Simulation summary

- exchange reaction WCl5(g) + Zn(C2H5)2(g) → W(C2H5)Cl4(g) + Zn(C2H5)Cl(g): ωB97X-D3(BJ) Δ‡S at 298 K and 1 bar (doublet PES, referenced to separated reactants) -189.9 J/(mol K), zero-point energy correction to the activation enthalpy from separated reactants (doublet pathway) 3.4 kJ/mol
- gas-phase protolytic ligand exchange between NbCl5 and HN(CH3)2 forming Nb(N(CH3)2)Cl4 and HCl: ωB97X-D3(BJ) S(TS) − S(separated reactants) at 298 K and 1 bar on the singlet spin surface -166.1 J/(mol K), ZPE contribution to ΔH‡ relative to the separated reactants on the singlet surface -9.3 kJ/mol
- gas-phase protolysis Cu(Me-amd) + N2H4 → Cu(NH2NH) + HMe-amd, HMe-amd: N,N'-dimethylacetamidine, Me-amd: N,N'-dimethylacetamidinate: ωB97X-D3(BJ) S(TS) − S(separated reactants) at 298 K and 1 bar on the singlet spin surface -173.8 J/(mol K), ZPE contribution to ΔH‡ relative to the separated reactants on the singlet surface -3.6 kJ/mol
- gas-phase abstraction Ir(MeCp)(chd) + NH2 → Ir(cyclo[CH2CHCHCHCHCH])(MeCp) + NH3, chd: 1,3-cyclohexadiene: ωB97X-D3(BJ) Δ‡S at 298 K and 1 bar (doublet PES, referenced to separated reactants) -150.2 J/(mol K), zero-point energy correction to the activation enthalpy from separated reactants (doublet pathway) -1.7 kJ/mol
- gas-phase oxidative addition Ru(C2H5)Cp(CO) + HI → RuH(C2H5)CpI(CO): ωB97X-D3(BJ) S(TS) − S(separated reactants) at 298 K and 1 bar on the singlet spin surface -133.3 J/(mol K), ZPE contribution to ΔH‡ relative to the separated reactants on the singlet surface 4.8 kJ/mol
- the gas-phase protolysis Ru(EtCp)(dmpd) + N2H4 → Ru(NH2NH)(EtCp) + Hdmpd, Hdmpd: 2,4-dimethyl-1,3-pentadiene, dmpd: 2,4-dimethylpentadienyl: ωB97X-D3(BJ) S(TS) − S(separated reactants) at 298 K and 1 bar on the singlet spin surface -176.9 J/(mol K), ZPE contribution to ΔH‡ relative to the separated reactants on the singlet surface -7.9 kJ/mol
- gas-phase formation of Ti(SiH3)I3 and HI from TiI4 and SiH4 by silylation: ωB97X-D3(BJ) S(TS) − S(separated reactants) at 298 K and 1 bar on the singlet spin surface -113.8 J/(mol K), ZPE contribution to ΔH‡ relative to the separated reactants on the singlet surface -3.8 kJ/mol
- gas-phase oxidative addition WCp2 + H2 → WH2Cp2: ωB97X-D3(BJ) entropy of activation along the spin-triplet route from free reactants at 298 K (1 bar standard state) -110.9 J/(mol K), zero-point vibrational energy (ZPVE) contribution to the enthalpy of activation from the isolated reactants on the triplet surface 11.2 kJ/mol
- the gas-phase reaction Al(CH3CH(CH3)O)(CH3)2 + SiH3OSiOSiH3 → Al(Si(CH3)(OSiH3)2)(CH3CH(CH3)O)(CH3), second reactant: a molecular model of a twofold Si, which is a silylene; surface modeled: silica: ωB97X-D3(BJ) S(TS) − S(separated reactants) at 298 K and 1 bar on the singlet spin surface -207.7 J/(mol K), ZPE contribution to ΔH‡ relative to the separated reactants on the singlet surface 4.3 kJ/mol
- gas-phase reaction HCl + SiH(OSiH3)3 → H2 + SiCl(OSiH3)3, second reactant: a molecular model of a hydride; surface modeled: silica: ωB97X-D3(BJ) S(TS) − S(separated reactants) at 298 K and 1 bar on the singlet spin surface -153.2 J/(mol K), ZPE contribution to ΔH‡ relative to the separated reactants on the singlet surface 5.4 kJ/mol
- gas-phase reaction Si(OCH3)3(CH2CH2CH3) + cyclo[CH2SiH2CH2SiH2] → Si(OCH3)2(CH2CH2CH3)(CH2SiH2CH2SiH2OCH3), second reactant: a molecular model of a carbosilane ring of two Si; surface modeled: a low-k organosilicate: ωB97X-D3(BJ) S(TS) − S(separated reactants) at 298 K and 1 bar on the singlet spin surface -225.2 J/(mol K), ZPE contribution to ΔH‡ relative to the separated reactants on the singlet surface 10.7 kJ/mol
- the gas-phase oxidative addition Rh(acac)(cod) + NH3 → RhH(acac)(NH2)(cod), acac: acetylacetonate, cod: 1,5-cyclooctadiene: ωB97X-D3(BJ) S(TS) − S(separated reactants) at 298 K and 1 bar on the singlet spin surface -144.3 J/(mol K), ZPE contribution to ΔH‡ relative to the separated reactants on the singlet surface -2.2 kJ/mol
- the gas-phase reaction MoH2Cp2 + Si(OH)(NH2)3 → MoH2(OSi(NH2)3)Cp + CpH, second reactant: a molecular model of a silanol on nitride; surface modeled: silicon nitride: ωB97X-D3(BJ) S(TS) − S(separated reactants) at 298 K and 1 bar on the singlet spin surface -197.8 J/(mol K), ZPE contribution to ΔH‡ relative to the separated reactants on the singlet surface -6.3 kJ/mol
- the gas-phase reaction HfCpCl3 + Si(NH2)(OSiH3)3 → Hf(NHSi(OSiH3)3)Cl3 + CpH, second reactant: a molecular model of an amino group on oxide; surface modeled: silicon oxynitride: ωB97X-D3(BJ) (remark: another of the model's groups binds in the highest saddle, which may lie too low) S(TS) − S(separated reactants) at 298 K and 1 bar on the singlet spin surface -252.0 J/(mol K), ZPE contribution to ΔH‡ relative to the separated reactants on the singlet surface -7.3 kJ/mol
- gas-phase ligand exchange Al(CH3CH(CH3)O)(CH3)2 + SiH2Cl2 → Al(CH3CH(CH3)O)(CH3)Cl + SiH2ClCH3: ωB97X-D3(BJ) S(TS) − S(separated reactants) at 298 K and 1 bar on the singlet spin surface -205.7 J/(mol K), ZPE contribution to ΔH‡ relative to the separated reactants on the singlet surface 7.2 kJ/mol
- gas-phase reaction HfCp2Cl2 + cyclo[OSiH2OSiH2OSiH2] → Hf(OSiH2OSiH2OSiH2Cl)Cp2Cl, second reactant: a molecular model of a siloxane ring of three Si; surface modeled: silica: ωB97X-D3(BJ) S(TS) − S(separated reactants) at 298 K and 1 bar on the singlet spin surface -202.5 J/(mol K), ZPE contribution to ΔH‡ relative to the separated reactants on the singlet surface 5.6 kJ/mol
- SiH2Cl2 + CH3CH(CH3)OH → SiHCl2OCH(CH3)2 + H2 (gas-phase protonolysis): ωB97X-D3(BJ) S(TS) − S(separated reactants) at 298 K and 1 bar on the singlet spin surface -178.6 J/(mol K), ZPE contribution to ΔH‡ relative to the separated reactants on the singlet surface -5.9 kJ/mol
- gas-phase protolytic ligand exchange between MoCl4 and CH3CH(CH3)OH forming Mo(CH3CH(CH3)O)Cl3 and HCl: ωB97X-D3(BJ) entropy of activation along the spin-triplet route from free reactants at 298 K (1 bar standard state) -171.3 J/(mol K), zero-point vibrational energy (ZPVE) contribution to the enthalpy of activation from the isolated reactants on the triplet surface -9.8 kJ/mol
- gas-phase oxidative addition Ru(C2H5)Cp(CO) + SiH2Cl2 → Ru(SiH2Cl)(C2H5)CpCl(CO): ωB97X-D3(BJ) S(TS) − S(separated reactants) at 298 K and 1 bar on the singlet spin surface -188.2 J/(mol K), ZPE contribution to ΔH‡ relative to the separated reactants on the singlet surface 8.2 kJ/mol
- the gas-phase reaction MoOCl4 + SiH3OH → Mo(OSiH3)(OH)Cl4, second reactant: a molecular model of a lone silanol, in its smallest model; surface modeled: silica: ωB97X-D3(BJ) (ωB97X-V for some structures) S(TS) − S(separated reactants) at 298 K and 1 bar on the singlet spin surface -165.6 J/(mol K), ZPE contribution to ΔH‡ relative to the separated reactants on the singlet surface -4.1 kJ/mol
- the gas-phase reaction Ti(N(CH3)2)4 + C6H5OH → Ti(OC6H5)(N(CH3)2)3 + HN(CH3)2, second reactant: a molecular model of a phenolic hydroxyl; surface modeled: an oxidised carbon mask, or a resist: ωB97X-D3(BJ) S(TS) − S(separated reactants) at 298 K and 1 bar on the singlet spin surface -200.8 J/(mol K), ZPE contribution to ΔH‡ relative to the separated reactants on the singlet surface -0.8 kJ/mol
- gas-phase oxidative addition Rh(C2H4)2(acac) + H2 → RhH2(C2H4)2(acac), acac: acetylacetonate: ωB97X-D3(BJ) S(TS) − S(separated reactants) at 298 K and 1 bar on the singlet spin surface -106.2 J/(mol K), ZPE contribution to ΔH‡ relative to the separated reactants on the singlet surface 10.9 kJ/mol
- the gas-phase ligand exchange Ru(CH3)Cp(CO)2 + SiH2Cl2 → RuCpCl(CO)2 + SiH2ClCH3: ωB97X-D3(BJ) S(TS) − S(separated reactants) at 298 K and 1 bar on the singlet spin surface -169.2 J/(mol K), ZPE contribution to ΔH‡ relative to the separated reactants on the singlet surface 0.3 kJ/mol
- the gas-phase silylation SiCl4 + Si2H6 → SiH3SiCl3 + SiH3Cl: ωB97X-D3(BJ) S(TS) − S(separated reactants) at 298 K and 1 bar on the singlet spin surface -159.0 J/(mol K), ZPE contribution to ΔH‡ relative to the separated reactants on the singlet surface 7.1 kJ/mol